DFT results

BN (boron nitride) (F4̄3m), recoiling N atom, PKA bonded to 4 B, 184-atom supercell, T = 0 K, recoil about 3° off [100] and 52° from the direction to a bonded neighbor, impact parameter 0.2 Å with the N atom 3.6 Å ahead | r2SCAN molecular dynamics (remark: not checked against measurements; from the kinematics of one head-on collision with a free atom) | minimum Xe ion energy to give the threshold recoil (for any lasting damage): 81.5 eV | minimum electron energy to give the threshold recoil (for any lasting damage): 157 keV